Computed values

According to PBEsol, a neutral Ge vacancy (site 2 of 2) in LaGe2NbO8 in I-4 (60-atom cell) has a total magnetization of the cell of 4 μB and a maximum site-projected spin moment of 0.461 μB.